DFT results

With r2SCAN+SOC, we obtain for CuBiLa2S5 (Pnma) (remark: The undoped crystal's own electrons and holes change the coefficient by 10 μV/K or more up to 10¹⁸ per cm³ at 900 K, and the second set's often at heavier doping and lower temperature too. Those values hang on the gap, and on giving electrons and holes the same relaxation time. r2SCAN usually makes a gap too narrow. HSE06 gives these bands a gap of 1.56 eV) an intrinsic Saa(600 K) of -67 μV/K, an intrinsic Saa(900 K) of -20 μV/K, an undoped b-axis Seebeck coefficient at 600 K of -589 μV/K, an undoped b-axis Seebeck coefficient at 900 K of -434 μV/K, a Seebeck coefficient along c at zero doping and T = 600 K of -164 μV/K and a Seebeck coefficient along c at zero doping and T = 900 K of -188 μV/K. Calculations on Sr2AgB2O6 (C2/m) (T = 600 K) with r²SCAN yield a phonon thermal conductivity in the a direction inside one 100 nm grain of 0.77 W m⁻¹ K⁻¹, a b-axis κph within one 100 nm crystallite of 1.7 W m⁻¹ K⁻¹ and a grain-interior phonon thermal conductivity parallel to c at 100 nm grain size of 1.4 W m⁻¹ K⁻¹. With r²SCAN, we obtain for AlPtZr (P-62c) a maximum phonon energy of 40 meV. With r²SCAN, we obtain for Cu2GaBSe4 (I-4) a mean atomic volume of 19.3 A^3/atom. Calculations on Tl3NbS4 (I-43m) with r2SCAN+rVV10 yield a calculated smallest direct band-gap energy Eg,dir of 2.60 eV and a calculated energy gap including spin-orbit interaction of 2.17 eV. Experiment gives it an optical gap of 2.5 eV (optical transmittance edge) and a band gap of 2.58 eV. With r2SCAN+rVV10, we obtain for Al2Te5 (C2/m) (remark: without LO-TO splitting) a maximum zone-center phonon frequency (no LO-TO splitting) of 380 1/cm. Calculations on In3AgP2Te2 (P-4m2) with r2SCAN+rVV10 yield an rms vibrational amplitude of silver in the c direction at 298 K of 0.184 Å, a u_rms of Ag perpendicular to c at 298 K of 0.209 Å, an rms vibrational amplitude of indium in the c direction at 298 K of 0.118 Å, a u_rms of In perpendicular to c at 298 K of 0.113 Å, an rms vibrational amplitude of phosphorus in the c direction at 298 K of 0.110 Å and a u_rms of P perpendicular to c at 298 K of 0.101 Å. Calculations on negative charge carriers (e⁻) in La2OC2N4 (C2/c) with HSE06+SOC yield a maximum S²σ/τ at 300 K of 11 ×10¹⁰ W/(m K² s), a maximum S²σ/τ at 600 K of 26 ×10¹⁰ W/(m K² s) and a maximum S²σ/τ at 900 K of 35 ×10¹⁰ W/(m K² s).